{"compound": "Cd2Mg3ZnO6", "space_group": "Cm", "method": "RPBE", "energy of mixing from CdZn2O3 and CdMg2O3 in the Cm structure [meV/atom]": -3.698}